Simulation summary

Compound, Symmetry, System, Method, Result
PrAg3Sb2, "P-3m1, trigonal", -, SevenNet-0 (machine-learned potential), elastic stiffness coefficient c11 100.2 GPa; elastic stiffness coefficient c12 58.50 GPa; elastic stiffness coefficient c13 50.33 GPa; elastic stiffness coefficient c33 79.88 GPa; elastic stiffness coefficient c44 9.62 GPa
Zr2Ir2Al3Ga, "Cm, monoclinic", (010) plane strained biaxially by +3%, mBEEF, density of states within about 0.2 eV of the Fermi energy 0.419 states/eV per atom